{"compound": "trigonal K₅Na₂Se", "space_group": "P3̄m1", "method": "r²SCAN", "volume [Å³/atom]": 57.3}
{"compound": "NbOCl2", "space_group": "Pmn21", "experimental value": "NbOCl2 (C2): formation enthalpy -774 kJ/mol (298 K)", "method": "r²SCAN", "ΔHf [eV/atom]": -2.08}
{"compound": "BaMo6S8", "space_group": "R-3", "system": "wavelength: 633, thickness: 10", "method": "PBEsol", "minimum principal-axis plasma energy ħω_p,min [eV]": 1.66, "ratio of the second-largest to the largest principal plasma energy": 1, "reflectance at 633 nm [%]": 43, "−Re(ε)/Im(ε) at a wavelength of 633 nm": 0.00, "lightness in CIE L*a*b* colour space": 70, "colour coordinate a*": 3}
{"compound": "YOBr", "space_group": "P4/nmm", "method": "r2SCAN+D4", "εs": 12.5}
{"compound": "cubic ZnBe₃Te₄", "space_group": "P4̄3m", "method": "HSE06", "volume [Å³/atom]": 23.9}
{"compound": "monoclinic AuGeAs", "space_group": "C2", "method": "optB86b-vdW", "volume [Å³/atom]": 21.8}
{"compound": "rock-salt NbC", "space_group": "Fm3̄m", "method": "r2SCAN, for the best-conducting or the mean polarisation", "remark": "above a zero of ε1 at 2.15 eV that is too damped to count", "ħω_p of the lowest plasmon (most conductive polarisation or polarisation average) [eV]": 17.87}
{"compound": "Si3Cl4F6", "space_group": "P-1", "method": "r2SCAN+rVV10", "magnetization M [μ_B/atom]": 0.00}
{"compound": "tetragonal NaLi₂Sb", "space_group": "I4̄m2", "method": "r²SCAN", "magnetization M [μ_B/atom]": 0.00}
{"compound": "trigonal In₂ZrS₄Cl₂", "space_group": "P3̄m1", "method": "HSE06+D3", "calculated VBM–CBM gap [eV]": 2.20}
{"compound": "rhombohedral Na₃HgTl", "space_group": "R3m", "method": "r²SCAN", "magnetization M [μ_B/atom]": 0.00}
{"compound": "rhombohedral MnVTe₂", "space_group": "R3̄m", "system": "element: V", "method": "PBEsol+U+V", "mean linear-response U [eV]": 5.62, "mean extended Hubbard parameter V for metal–ligand pairs (linear response) [eV]": 0.22, "d character of the VBM (PBEsol+U+V) [%]": 6}